Simulation summary

(101) symmetric tilt grain boundary about the [010] axis in θ-CuAl2, with Sn replacing Cu, 4.34 solute atoms per nm² by DFT (r2SCAN) (remark: a lower structure of the clean boundary exists; the solute changed the boundary's structure) -> shortest Sn-Cu distance 2.65 Å, shortest Sn-Al distance 2.75 Å, Bader charge of the Sn solute -0.71 e, expansion normal to the boundary, relative to the clean one 0.90 Å